| crystal | symmetry | system | functional | remark | result |
|---|---|---|---|---|---|
| diamond cubic Si | Fd-3m | Ni on Si's site | DD-RSH-CAM | this method missed its lab check on levels | zero phonon line (electron capture at charge 0) 0.66 eV; relaxation energy (electron capture at charge 0) 0.15 eV; mean phonon energy (electron capture at charge 0) 39 meV; lower bound on the Huang Rhys factor (electron capture at charge 0) 3.7; classical barrier to nonradiative capture (electron capture at charge 0) 0.45 eV; emission peak if radiative (electron capture at charge 0) 0.51 eV |
| zinc-blende CdTe | F-43m | Pt on Cd's site | r2SCAN+rVV10 with HSE06 band edges | - | zero phonon line (hole capture at charge -1) 1.06 eV; relaxation energy (hole capture at charge -1) 0.20 eV; mean phonon energy (hole capture at charge -1) 11 meV; lower bound on the Huang Rhys factor (hole capture at charge -1) 17.7; classical barrier to nonradiative capture (hole capture at charge -1) 0.91 eV; emission width at 300 K (hole capture at charge -1) 0.24 eV |
| Al7ScN8 | Cm, monoclinic | Mg_Sc center, atomically ordered alloy | DD-RSH-CAM | a lower state may be missing; this method missed its lab check on levels | zero phonon line (electron capture at charge 0) 4.57 eV; relaxation energy (electron capture at charge 0) 0.88 eV; mean phonon energy (electron capture at charge 0) 73 meV; lower bound on the Huang Rhys factor (electron capture at charge 0) 12.0; classical barrier to nonradiative capture (electron capture at charge 0) 3.85 eV; emission peak if radiative (electron capture at charge 0) 3.69 eV |
| zinc-blende cadmium sulphide | F-43m, cubic | N_S center | DD-RSH-CAM | this method missed its lab check on levels | zero phonon line (electron capture at charge 0) 1.54 eV; relaxation energy (electron capture at charge 0) 0.72 eV; mean phonon energy (electron capture at charge 0) 25 meV; lower bound on the Huang Rhys factor (electron capture at charge 0) 28.4; classical barrier to nonradiative capture (electron capture at charge 0) 0.23 eV; emission peak if radiative (electron capture at charge 0) 0.82 eV |
| wurtzite AlN | P63mc | C on Al's site | r2SCAN with HSE06 band edges | this method missed its lab check on levels | zero phonon line (hole capture at charge 0) 3.87 eV; relaxation energy (hole capture at charge 0) 1.27 eV; mean phonon energy (hole capture at charge 0) 72 meV; lower bound on the Huang Rhys factor (hole capture at charge 0) 17.6; classical barrier to nonradiative capture (hole capture at charge 0) 1.34 eV; emission width at 300 K (hole capture at charge 0) 0.76 eV |
| CaF2 | Fm-3m | Si on Ca's site | HSE06 | - | zero phonon line (hole capture at charge -1) 7.89 eV; relaxation energy (hole capture at charge -1) 2.47 eV; mean phonon energy (hole capture at charge -1) 38 meV; lower bound on the Huang Rhys factor (hole capture at charge -1) 65.9; classical barrier to nonradiative capture (hole capture at charge -1) 2.96 eV; emission peak if radiative (hole capture at charge -1) 5.41 eV |
| HZO (HfZrO4) | P2_1, monoclinic | Ta_Zr center, atomically ordered alloy | HSE06 | this method missed its lab check on levels | zero phonon line (hole capture at charge 0) 4.67 eV; relaxation energy (hole capture at charge 0) 0.89 eV; mean phonon energy (hole capture at charge 0) 78 meV; lower bound on the Huang Rhys factor (hole capture at charge 0) 11.4; classical barrier to nonradiative capture (hole capture at charge 0) 3.99 eV; emission peak if radiative (hole capture at charge 0) 3.78 eV |
| 2H-MoSe2 | P63/mmc | Zn on Mo's site | HSE06 | - | zero phonon line (hole capture at charge -2) 1.11 eV; relaxation energy (hole capture at charge -2) 0.06 eV; emission peak if radiative (hole capture at charge -2) 1.05 eV; emission width at 300 K (hole capture at charge -2) 0.13 eV |
| BN | F-43m | Hf on B's site | DD-RSH-CAM | this method missed its lab check on levels | zero phonon line (hole capture at charge 0) 5.61 eV; relaxation energy (hole capture at charge 0) 0.63 eV; mean phonon energy (hole capture at charge 0) 104 meV; classical barrier to nonradiative capture (hole capture at charge 0) 9.92 eV; emission peak if radiative (hole capture at charge 0) 4.98 eV; emission width at 300 K (hole capture at charge 0) 0.61 eV |
| α-aluminum oxide | - | Be_Al center | HSE06 | not checked against measurements | zero phonon line (electron capture at charge 0) 6.91 eV; relaxation energy (electron capture at charge 0) 1.40 eV; mean phonon energy (electron capture at charge 0) 79 meV; lower bound on the Huang Rhys factor (electron capture at charge 0) 17.8; classical barrier to nonradiative capture (electron capture at charge 0) 5.44 eV; emission peak if radiative (electron capture at charge 0) 5.51 eV |
| rutile titania | P4_2/mnm, tetragonal | B_O center | DD-RSH-CAM | an unsure finite-size correction | zero phonon line (hole capture at charge +4) 3.49 eV; relaxation energy (hole capture at charge +4) 1.22 eV; mean phonon energy (hole capture at charge +4) 81 meV; lower bound on the Huang Rhys factor (hole capture at charge +4) 14.9; classical barrier to nonradiative capture (hole capture at charge +4) 1.06 eV; emission peak if radiative (hole capture at charge +4) 2.27 eV |
| sinoite (disilicon dinitride oxide) | - | Au_Si center | HSE06 | - | zero phonon line (electron capture at charge -1) 3.36 eV; relaxation energy (electron capture at charge -1) 0.74 eV; mean phonon energy (electron capture at charge -1) 97 meV; lower bound on the Huang Rhys factor (electron capture at charge -1) 7.7; classical barrier to nonradiative capture (electron capture at charge -1) 2.31 eV; emission peak if radiative (electron capture at charge -1) 2.62 eV |
| ferroelectric orthorhombic hafnia | - | Re_Hf center | HSE06 | - | zero phonon line (hole capture at charge 0) 3.07 eV; relaxation energy (hole capture at charge 0) 1.33 eV; mean phonon energy (hole capture at charge 0) 62 meV; lower bound on the Huang Rhys factor (hole capture at charge 0) 21.4; classical barrier to nonradiative capture (hole capture at charge 0) 0.56 eV; emission peak if radiative (hole capture at charge 0) 1.73 eV |
| zinc-blende GaP | F-43m | Fe on Ga's site | r2SCAN with HSE06 band edges | this method missed its lab check on levels | zero phonon line (electron capture at charge 0) 1.31 eV; relaxation energy (electron capture at charge 0) 0.16 eV; mean phonon energy (electron capture at charge 0) 29 meV; lower bound on the Huang Rhys factor (electron capture at charge 0) 5.5; classical barrier to nonradiative capture (electron capture at charge 0) 2.05 eV; emission width at 300 K (electron capture at charge 0) 0.23 eV |
| alpha-GeTe | R3m | interstitial B | r2SCAN+rVV10 with HSE06 band edges | a lower state may be missing; this method missed its lab check on levels | zero phonon line (electron capture at charge 0) 0.42 eV; relaxation energy (electron capture at charge 0) 0.12 eV; mean phonon energy (electron capture at charge 0) 26 meV; lower bound on the Huang Rhys factor (electron capture at charge 0) 4.5; classical barrier to nonradiative capture (electron capture at charge 0) 0.20 eV; emission width at 300 K (electron capture at charge 0) 0.19 eV |
| α-Ga2O3 | R-3c | S on O's site | r2SCAN with HSE06 band edges | - | zero phonon line (electron capture at charge +1) 3.20 eV; relaxation energy (electron capture at charge +1) 0.96 eV; mean phonon energy (electron capture at charge +1) 58 meV; lower bound on the Huang Rhys factor (electron capture at charge +1) 16.5; classical barrier to nonradiative capture (electron capture at charge +1) 1.29 eV; emission width at 300 K (electron capture at charge +1) 0.62 eV |
| hexagonal gallium(III) nitride | - | Ir_Ga center | r2SCAN with HSE06 band edges | - | zero phonon line (electron capture at charge +2) 1.77 eV; relaxation energy (electron capture at charge +2) 0.54 eV; mean phonon energy (electron capture at charge +2) 73 meV; lower bound on the Huang Rhys factor (electron capture at charge +2) 7.4; classical barrier to nonradiative capture (electron capture at charge +2) 0.70 eV; emission width at 300 K (electron capture at charge +2) 0.50 eV |
| Ge4Se3S | P-1, triclinic | Zr_Ge center, ordered alloy, Wyckoff 2i, site coordination 1 S + 2 Se, d_avg = 2.53 Å | DD-RSH-CAM | a lower state may be missing | zero phonon line (electron capture at charge +2) 0.89 eV; relaxation energy (electron capture at charge +2) 0.19 eV; mean phonon energy (electron capture at charge +2) 22 meV; lower bound on the Huang Rhys factor (electron capture at charge +2) 8.8; classical barrier to nonradiative capture (electron capture at charge +2) 0.62 eV; emission peak if radiative (electron capture at charge +2) 0.69 eV |
| 2H-WS2 | P63/mmc | Ni on W's site | r2SCAN+rVV10 with HSE06 band edges | a lower state may be missing; this method missed its lab check on levels | zero phonon line (electron capture at charge 0) 0.89 eV; relaxation energy (electron capture at charge 0) 0.07 eV; emission width at 300 K (electron capture at charge 0) 0.14 eV |
| alpha-aluminium fluoride | - | N_i center | r2SCAN with HSE06 band edges | a lower state may be missing | zero phonon line (hole capture at charge -1) 7.06 eV; relaxation energy (hole capture at charge -1) 1.68 eV; mean phonon energy (hole capture at charge -1) 89 meV; lower bound on the Huang Rhys factor (hole capture at charge -1) 18.8; classical barrier to nonradiative capture (hole capture at charge -1) 4.30 eV; emission width at 300 K (hole capture at charge -1) 0.94 eV |
| bixbyite In2O3 | Ia-3 | N on O's site | DD-RSH-CAM | this method missed its lab check on levels | zero phonon line (hole capture at charge -1) 2.90 eV; relaxation energy (hole capture at charge -1) 1.02 eV; mean phonon energy (hole capture at charge -1) 49 meV; lower bound on the Huang Rhys factor (hole capture at charge -1) 20.6; classical barrier to nonradiative capture (hole capture at charge -1) 0.87 eV; emission peak if radiative (hole capture at charge -1) 1.89 eV |
| tetragonal PTO | P4mm, tetragonal | P_i center | r2SCAN with HSE06 band edges | a lower state may be missing; an unsure finite-size correction; a charge may not be stable | zero phonon line (electron capture at charge +4) 1.70 eV; relaxation energy (electron capture at charge +4) 0.88 eV; mean phonon energy (electron capture at charge +4) 73 meV; lower bound on the Huang Rhys factor (electron capture at charge +4) 12.1; classical barrier to nonradiative capture (electron capture at charge +4) 0.19 eV; emission width at 300 K (electron capture at charge +4) 0.63 eV |
| rutile GeO2 | P42/mnm | N on O's site | HSE06 | not checked against measurements | zero phonon line (hole capture at charge -1) 2.22 eV; relaxation energy (hole capture at charge -1) 1.20 eV; mean phonon energy (hole capture at charge -1) 69 meV; lower bound on the Huang Rhys factor (hole capture at charge -1) 17.4; classical barrier to nonradiative capture (hole capture at charge -1) 0.22 eV; emission peak if radiative (hole capture at charge -1) 1.02 eV |
| YAG (Y3Al5O12) | Ia-3d | interstitial Ta | r2SCAN with HSE06 band edges | a lower state may be missing; an unsure finite-size correction | zero phonon line (electron capture at charge +5) 3.31 eV; relaxation energy (electron capture at charge +5) 1.06 eV; mean phonon energy (electron capture at charge +5) 75 meV; lower bound on the Huang Rhys factor (electron capture at charge +5) 14.1; classical barrier to nonradiative capture (electron capture at charge +5) 1.19 eV; emission width at 300 K (electron capture at charge +5) 0.70 eV |
| Al7BN8 | Cm | La on B's site, an ordered alloy | DD-RSH-CAM | the carriers may be the host's own | zero phonon line (electron capture at charge +1) 5.22 eV; relaxation energy (electron capture at charge +1) 0.80 eV; mean phonon energy (electron capture at charge +1) 82 meV; lower bound on the Huang Rhys factor (electron capture at charge +1) 9.8; classical barrier to nonradiative capture (electron capture at charge +1) 6.13 eV; emission peak if radiative (electron capture at charge +1) 4.42 eV |
| zinc-blende AlAs | F-43m | Zr on Al's site | DD-RSH-CAM | this method missed its lab check on levels | zero phonon line (hole capture at charge 0) 1.60 eV; relaxation energy (hole capture at charge 0) 0.13 eV; mean phonon energy (hole capture at charge 0) 43 meV; lower bound on the Huang Rhys factor (hole capture at charge 0) 3.0; classical barrier to nonradiative capture (hole capture at charge 0) 4.14 eV; emission peak if radiative (hole capture at charge 0) 1.47 eV |
| AlIn3As4 | P-43m, cubic | Sb_In center, atomically ordered alloy | HSE06 | - | zero phonon line (hole capture at charge +1) 0.73 eV; relaxation energy (hole capture at charge +1) 0.20 eV; mean phonon energy (hole capture at charge +1) 26 meV; lower bound on the Huang Rhys factor (hole capture at charge +1) 7.8; classical barrier to nonradiative capture (hole capture at charge +1) 0.35 eV; emission peak if radiative (hole capture at charge +1) 0.53 eV |
| B-niobium(V) oxide | C2/c, monoclinic | Cl_O center, Wyckoff position 8f, coordinated by 2 Nb at 1.94 Å on average | HSE06 | this method missed its lab check on levels | zero phonon line (hole capture at charge 0) 3.61 eV; relaxation energy (hole capture at charge 0) 0.78 eV; mean phonon energy (hole capture at charge 0) 84 meV; lower bound on the Huang Rhys factor (hole capture at charge 0) 9.3; classical barrier to nonradiative capture (hole capture at charge 0) 2.56 eV; emission peak if radiative (hole capture at charge 0) 2.83 eV |
| cuprite (copper(I) oxide) | - | In_Cu center | HSE06 | - | zero phonon line (electron capture at charge +1) 1.47 eV; relaxation energy (electron capture at charge +1) 0.21 eV; mean phonon energy (electron capture at charge +1) 47 meV; classical barrier to nonradiative capture (electron capture at charge +1) 1.84 eV; emission peak if radiative (electron capture at charge +1) 1.26 eV; emission width at 300 K (electron capture at charge +1) 0.28 eV |
| molybdenite (molybdenum disulphide) | P6_3/mmc, hexagonal | In_Mo center | r2SCAN+rVV10 with HSE06 band edges | a lower state may be missing; this method missed its lab check on levels | zero phonon line (electron capture at charge 0) 0.96 eV; relaxation energy (electron capture at charge 0) 0.05 eV; emission width at 300 K (electron capture at charge 0) 0.12 eV |
| CuAu-ordered AlGaAs2 | P-4m2, tetragonal | Au_Al center, atomically ordered alloy | r2SCAN with HSE06 band edges | - | zero phonon line (hole capture at charge -2) 1.06 eV; relaxation energy (hole capture at charge -2) 0.10 eV; emission width at 300 K (hole capture at charge -2) 0.17 eV |
| gallium antimonide-I | - | Zr_Ga center | DD-RSH-CAM | an unsure finite-size correction; this method missed its lab check on levels | zero phonon line (hole capture at charge -1) 0.67 eV; relaxation energy (hole capture at charge -1) 0.06 eV; emission peak if radiative (hole capture at charge -1) 0.61 eV; emission width at 300 K (hole capture at charge -1) 0.14 eV |